First-principles data

r2SCAN on r2SCAN+rVV10 geometries gives a Cl atom (in Cl4Si2; bonded to Si; one of 4 alike) of reacted Si2Cl6 (split into Cl4Si2 (on O) and 2 × Cl (on Hf)) on hydroxylated m-HfO2(-111) with 2.3 terminal OH, 2.3 bridging OH and 2.3 H2O per nm² (0.76 nm⁻² coverage) (remark: other products may be lower) a ground-state q_Bader(Cl) of -0.73 e, a net Bader charge of the core-ionized chlorine atom, core-hole charge included of 0.02 e, an adsorbate's uptake of Bader electrons in response to core ionisation (overstates the charge transfer) of 0.15 and a highest minus lowest initial-state Cl 2p3/2 core-level shift (CLS) among like atoms of 0.46 eV.
r2SCAN on r2SCAN+rVV10 geometries gives a Cl atom (bonded to Si of the surface) of reacted GeCl4 (split into Cl3Ge (on Si) and Cl (on Si)) on Si(100)-(2×1), with one OH and one H on each dimer, and every OH on the same side of the row (coverage 0.85 per nm²) (remark: the surface is metastable, as it has a lower form; includes a rearrangement of the slab; other products may be lower) a ground-state q_Bader(Cl) of -0.77 e, a net Bader charge of the core-ionized chlorine atom, core-hole charge included of -0.03 e and an adsorbate's uptake of Bader electrons in response to core ionisation (overstates the charge transfer) of 0.17.
r²SCAN gives Cl trapped at a vacancy of P in MoP [P-6m2] (Cl next to 6 Mo and 2 P) a Cl Bader charge of -0.77 e and a chlorine atomic volume V from Bader partitioning of 15.0 Å³.